{"formula": "RbLiCdS2", "sg": "I-4m2", "xc": "DFT-r2SCAN", "formation energy per atom [eV atom⁻¹]": -1.25}
{"formula": "PtAuGa", "sg": "P6_3/mmc", "xc": "DFT-r2SCAN", "formation energy per atom [eV atom⁻¹]": -0.23}